r2SCAN+SOC + Boltzmann transport with a constant mean free path run on Heusler MgNi₂Sn, r2SCAN structure (remark: not checked against measurements) finished: three-axis average of the transverse orbital MR at a field-mean free path product of 100 T nm = 0.67 %, three-axis average of the transverse orbital MR at a field-mean free path product of 1000 T nm = 18 %, orbital contribution to the longitudinal magnetoresistance at Bλ = 100 T nm, averaged over x, y and z = 0.15 %, orbital contribution to the longitudinal magnetoresistance at Bλ = 1000 T nm, averaged over x, y and z = 6.2 %
r2SCAN+rVV10 run on amorphous Si3N4 with 4.3 NH2 and 4.3 NH per nm², bis(ethylcyclopentadienyl)ruthenium adsorbed on a full inhibitor layer of hexafluoroacetylacetone (enol) (bound by Hhfac + NH2* → C5HO2F6* + NH3; 1.7 per nm²), less one molecule per cell,, 1.16 nm² cell (remark: one patch of a glass that a learned potential made; the slab has a lower form) finished: d(H_ads–N_surf), shortest = 2.45 Å, precursor Ru height relative to the top of the undisturbed layer (highest heavy atom) = -0.4 Å, net Bader charge of the adsorbed molecule = 0.02 e
r2SCAN+rVV10 run on Zr dopant on the Hf site at the 180° (010) domain wall in orthorhombic Pca2_1 Hf₀.₅Zr₀.₅O₂, with the tetragonal pattern kept and the polar layers in register, cations ordered in planes that alternate along c, at +1% biaxial strain across the polar axis, charge 0, defect at (0, 0, 0) of the non-polar parent's cell, one defect per 53 Å² of wall, wall moving with oxygen staying in its cation tetrahedron (remark: not checked against measurements) finished: domain-wall step barrier through the defect, easier direction = 0.135 eV, migration barrier for the domain-wall step through the defect, harder direction = 0.163 eV, overall energy barrier for the domain wall to pass the defect, easier direction = 0.207 eV, overall migration barrier of the domain wall past the defect in the harder direction = 0.210 eV, energy barrier for moving the defect-free domain wall over the same wall area = 0.187 eV
ωB97M(2)//PBE0-D3(BJ) run on gas-phase reaction HfBr4 + H2O → HfBr3(OH) + HBr (remark: not checked against measurements) finished: enthalpy change of the reaction at 298 K = 13.6 kJ/mol